First-principles data

With HSE12s, we obtain for MgAg$_{2}$ZrSe$_{4}$ in I$\bar{4}$ a bulk modulus K of 46 GPa.

Calculations on HfTa$_{2}$Ir$_{3}$Zn$_{6}$ in Cmm2 with GGA-PBEsol yield a bulk modulus K of 156 GPa.

With GAM, we obtain for Ga$_{2}$Al$_{4}$AsP$_{5}$ in P3m1 a bulk modulus K of 79 GPa.

With MACE-MPA-0 (machine-learned potential), we obtain for InGa$_{6}$P$_{7}$ in R3m a bulk modulus K of 77 GPa.

With HSE06 hybrid DFT, we obtain for Hf$_{3}$Zr$_{3}$PtCu in R3 a bulk modulus K of 128 GPa.

With MACE-MPA-0 (machine-learned potential), we obtain for Mo$_{8}$Ni in I4/mmm a bulk modulus K of 261 GPa.

Calculations on Cu$_{3}$SbTe$_{4}$ in Pmm2 (Aem2 order) with PET-OMat-S (machine-learned potential) yield a bulk modulus K of 48 GPa.

With GGA-PBEsol, we obtain for NbCrPt$_{6}$ in P$\bar{6}$m2 a bulk modulus K of 268 GPa.

With PET-OMat-S (machine-learned potential), we obtain for Co$_{2}$Ir$_{3}$NiAl$_{6}$ in Pm a bulk modulus K of 194 GPa.

Calculations on AsSeCl in P2$_{1}$/m with MACE-MPA-0+D3(BJ) (machine-learned potential) yield a bulk modulus K of 21 GPa.

With HSE06 hybrid DFT, we obtain for Fr2PdF6 in Fm-3m a bulk modulus K of 15 GPa.

With MACE-MPA-0 (machine-learned potential), we obtain for TiCuSiP in P4/nmm a bulk modulus K of 120 GPa.

Calculations on Na$_{3}$InCl$_{6}$ in R$\bar{3}$ with WC yield a bulk modulus K of 21 GPa.

Experiment gives Li (Im-3m) a bulk modulus of 12 GPa (298 K). Calculations on Li in Im-3m with DFT-LDA yield a bulk modulus K of 15 GPa.

Calculations on W2Pd2AgAu in Imma with EAM (force field) yield a bulk modulus K of 147 GPa.

Calculations on Fe5BSi2 in I4/mcm with r2SCAN meta-GGA yield a bulk modulus K of 191 GPa.